(-201)-oriented freestanding β-Ga<sub>2</sub>O<sub>3</sub> (C2/m) film 6 cation layers thick, indexed on a 12.2 × 3.0 × 5.8 Å cell, 2×1 cell, with 2 × (O replaced by NH) on each face per 45 Å² cell by LDA on r2SCAN+rVV10 geometries (remark: not checked against measurements; sensitive to the arrangement of H) -> abs. face-to-face vacuum-level offset 0.01 eV
T-phase (P42/nmc) Hf<sub>0.5</sub>Zr<sub>0.5</sub>O<sub>2</sub> (101) film with 5 layers of metal ions and vacuum on both sides, Miller indices referred to a 3.6 × 3.6 × 5.2 Å cell, alternating Hf and Zr planes, 1 H<sub>2</sub>O adsorbed per 45 Å² cell on each surface by r2SCAN on r2SCAN+rVV10 geometries (remark: not checked against measurements; sensitive to the arrangement of H) -> abs. face-to-face vacuum-level offset 0.04 eV
slab model of the cubic HfO<sub>2</sub> (110) surface (Fm-3m, free-standing, 8 cation layers), with 2 adsorbed H<sub>2</sub>O per face in a 36 Å² surface unit cell by LDA on r2SCAN+rVV10 geometries (remark: not checked against measurements; the film left that phase as it relaxed, and what it became depends on the search; sensitive to the arrangement of H) -> abs. face-to-face vacuum-level offset 0.01 eV
substrate-free ZrO<sub>2</sub> film 8 cation layers thick, cut parallel to the (110) plane of the monoclinic P21/c crystal, with 1 adsorbed HF per face in a 39 Å² surface unit cell by LDA on r2SCAN+rVV10 geometries (remark: not checked against measurements; sensitive to the arrangement of H) -> abs. face-to-face vacuum-level offset 0.00 eV